First-principles data

## orthorhombic Np (No. 62), (001) surface, 5.9 Å film
DFT-r2SCAN results
mean nearest-neighbor separation: 2.377 Å
distance between the top and bottom atomic planes of the slab: 5.584 Å
minimum nearest-neighbour distance: 2.325 Å

## NiO2F (C2221), (110) surface, 7.9 Å film
DFT-PBEsol results
mean nearest-neighbor separation: 1.569 Å
distance between the top and bottom atomic planes of the slab: 8.945 Å
minimum nearest-neighbour distance: 1.242 Å

## tetragonal Ag8Sn (No. 139), (001) surface, 4.1 Å film
DFT-r2SCAN results
mean nearest-neighbor separation: 2.841 Å
distance between the top and bottom atomic planes of the slab: 2.309 Å
minimum nearest-neighbour distance: 2.828 Å

## tetragonal TiV4Pt5 (No. 123), (110) surface, 7.6 Å film
DFT-r2SCAN results
mean nearest-neighbor separation: 2.615 Å
distance between the top and bottom atomic planes of the slab: 6.589 Å
minimum nearest-neighbour distance: 2.545 Å

## rhombohedral Cd3Zn2Se2Te3 (No. 160), (11-20) surface, 6.5 Å film
DFT-HSE06 results
mean nearest-neighbor separation: 2.593 Å
distance between the top and bottom atomic planes of the slab: 5.064 Å
minimum nearest-neighbour distance: 2.393 Å

## HfIrAl2 (Cmcm), (010) surface, 4.8 Å film
DFT-r2SCAN results
mean nearest-neighbor separation: 2.620 Å
distance between the top and bottom atomic planes of the slab: 2.640 Å
minimum nearest-neighbour distance: 2.568 Å

## monoclinic ScPdIn2 (No. 12), (110) surface, 11.2 Å film
DFT-r2SCAN results
mean nearest-neighbor separation: 2.847 Å
distance between the top and bottom atomic planes of the slab: 9.384 Å
minimum nearest-neighbour distance: 2.671 Å

## tetragonal Mg4MnSTe4 (No. 82), (100) surface, 19.7 Å film
DFT-PBEsol results
mean nearest-neighbor separation: 2.588 Å
distance between the top and bottom atomic planes of the slab: 18.67 Å
minimum nearest-neighbour distance: 2.459 Å

## In2Al3PAs4 (Cm), (010) surface, 6.1 Å film
DFT-HSE06 results
mean nearest-neighbor separation: 2.450 Å
distance between the top and bottom atomic planes of the slab: 4.742 Å
minimum nearest-neighbour distance: 2.322 Å

## tetragonal CrPt (No. 123), (101) surface, 6.5 Å film
DFT-PBEsol results
remark: not the ground state; doubtful
mean nearest-neighbor separation: 2.590 Å
distance between the top and bottom atomic planes of the slab: 4.332 Å
minimum nearest-neighbour distance: 2.578 Å

## monoclinic Pt2GeSi2 (No. 11), (010) surface, 7.2 Å film
DFT-PBEsol results
mean nearest-neighbor separation: 2.356 Å
distance between the top and bottom atomic planes of the slab: 5.568 Å
minimum nearest-neighbour distance: 2.314 Å

## Sc4Ga2O (I4/mmm), (100) surface, 10.4 Å film
DFT-r2SCAN results
mean nearest-neighbor separation: 2.416 Å
distance between the top and bottom atomic planes of the slab: 8.647 Å
minimum nearest-neighbour distance: 2.102 Å

## tetragonal ordered SrMg0.8Zn0.2 (No. 123), (101) surface, 15.9 Å film
DFT-PBEsol results
mean nearest-neighbor separation: 3.395 Å
distance between the top and bottom atomic planes of the slab: 15.42 Å
minimum nearest-neighbour distance: 3.119 Å

## orthorhombic ordered PbSe0.5Te0.5 (No. 59), (100) surface, 17.7 Å film
DFT-HSE06 results
mean nearest-neighbor separation: 2.947 Å
distance between the top and bottom atomic planes of the slab: 16.10 Å
minimum nearest-neighbour distance: 2.854 Å

## Zr4NiBi2 (I4/mcm), (101) surface, 6.9 Å film
DFT-r2SCAN results
mean nearest-neighbor separation: 2.701 Å
distance between the top and bottom atomic planes of the slab: 5.997 Å
minimum nearest-neighbour distance: 2.462 Å

## Ge2SeTe (Cm), (010) surface, 10.1 Å film
DFT-HSE06 results
mean nearest-neighbor separation: 2.575 Å
distance between the top and bottom atomic planes of the slab: 8.232 Å
minimum nearest-neighbour distance: 2.383 Å

## YPt2Cu (I4/mmm), (100) surface, 8.2 Å film
DFT-r2SCAN results
mean nearest-neighbor separation: 2.766 Å
distance between the top and bottom atomic planes of the slab: 6.568 Å
minimum nearest-neighbour distance: 2.681 Å

## trigonal BaRu2O6 (No. 162), (11-20) surface, 10.6 Å film
DFT-r2SCAN results
mean nearest-neighbor separation: 1.952 Å
distance between the top and bottom atomic planes of the slab: 10.36 Å
minimum nearest-neighbour distance: 1.685 Å

## Ta3Pt4, (110) film, about 7 Å thick, with Nb for the outermost Ta
DFT-PBEsol results
mean nearest-neighbor separation: 2.649 Å
vertical height h between the lowest and highest atoms: 4.692 Å
distance from a substituent to the closest unsubstituted atom of the slab: 2.606 Å

## CaIrO3 (Pnma), (001) surface, 7.9 Å film
DFT-r2SCAN results
mean nearest-neighbor separation: 2.027 Å
distance between the top and bottom atomic planes of the slab: 7.373 Å
minimum nearest-neighbour distance: 1.891 Å

## tetragonal InAl4PSb4 (No. 82), (100) surface, 9.6 Å film
DFT-r2SCAN results
mean nearest-neighbor separation: 2.592 Å
distance between the top and bottom atomic planes of the slab: 8.827 Å
minimum nearest-neighbour distance: 2.393 Å

## trigonal Co2NiCu3 (No. 156), (11-20) surface, 4.9 Å film
DFT-PBEsol results
mean nearest-neighbor separation: 2.369 Å
distance between the top and bottom atomic planes of the slab: 3.645 Å
minimum nearest-neighbour distance: 2.295 Å

## Ni2MnIn (Fm-3m), (110) surface, 6.3 Å film
DFT-PBEsol results
mean nearest-neighbor separation: 2.497 Å
distance between the top and bottom atomic planes of the slab: 4.782 Å
minimum nearest-neighbour distance: 2.426 Å

## La2AlSi, (110) film, about 10 Å thick (on the ordered crystal's own axes), with Y for the outermost La
DFT-PBEsol results
mean nearest-neighbor separation: 2.757 Å
vertical height h between the lowest and highest atoms: 8.940 Å
distance from a substituent to the closest unsubstituted atom of the slab: 2.850 Å

## monoclinic Ca8PtIn2 (No. 12), (001) surface, 6.7 Å film
DFT-r2SCAN results
mean nearest-neighbor separation: 3.057 Å
distance between the top and bottom atomic planes of the slab: 5.168 Å
minimum nearest-neighbour distance: 2.858 Å

## BaLa3, (11-20) film, about 11 Å thick, with Ca for the outermost Ba
DFT-PBEsol results
mean nearest-neighbor separation: 3.523 Å
vertical height h between the lowest and highest atoms: 10.13 Å
distance from a substituent to the closest unsubstituted atom of the slab: 3.787 Å

## orthorhombic Y2RhNiAl (No. 44), (100) surface, 4.1 Å film
DFT-r2SCAN results
mean nearest-neighbor separation: 2.502 Å
distance between the top and bottom atomic planes of the slab: 2.649 Å
minimum nearest-neighbour distance: 2.295 Å

## tetragonal Ta3Mo5 (No. 139), (100) surface, 11.2 Å film
DFT-r2SCAN results
mean nearest-neighbor separation: 2.716 Å
distance between the top and bottom atomic planes of the slab: 8.974 Å
minimum nearest-neighbour distance: 2.630 Å

## WIr, (110) film, about 8 Å thick ({100} on the underlying cubic axes), with Pt for the outermost Ir
DFT-PBEsol results
mean nearest-neighbor separation: 2.652 Å
vertical height h between the lowest and highest atoms: 5.677 Å
distance from a substituent to the closest unsubstituted atom of the slab: 2.661 Å

## trigonal Nb4V2C3 (No. 157), (10-10) surface, 9.1 Å film
DFT-r2SCAN results
mean nearest-neighbor separation: 2.055 Å
distance between the top and bottom atomic planes of the slab: 7.630 Å
minimum nearest-neighbour distance: 1.950 Å

## monoclinic BaCoTaO5 (No. 15), (110) surface, 10.6 Å film
DFT-HSE06 results
mean nearest-neighbor separation: 1.935 Å
distance between the top and bottom atomic planes of the slab: 9.095 Å
minimum nearest-neighbour distance: 1.737 Å

## tetragonal Ho2PdZn (No. 123), (110) surface, 5.0 Å film
DFT-PBEsol results
mean nearest-neighbor separation: 2.835 Å
distance between the top and bottom atomic planes of the slab: 2.627 Å
minimum nearest-neighbour distance: 2.807 Å